Calculated properties

Sr2Al3Ga5S14 [P1] by r²SCAN+rVV10 → calculated energy gap 2.5 eV
Pd3Cu5 [Cmmm], +1.6% uniaxial strain along [001] by SevenNet-0 (machine-learned potential) → atomic volume 13 Å3/atom
MgPb2SnTeS3 [Pm] by r2SCAN meta-GGA → direction-averaged hole mass mh (harmonic mean) 0.204 m_e, highest Γ-point phonon frequency of the simulation cell 267.7 1/cm, excess enthalpy over a mechanical mixture of P2/m MgPb2SnTe4 and P2/m MgPb2SnS4 18.88 meV per atom
CsRbAl2S4 [C2], -3% uniaxial strain along [010] by r2SCAN meta-GGA → atomic volume 30 Å3/atom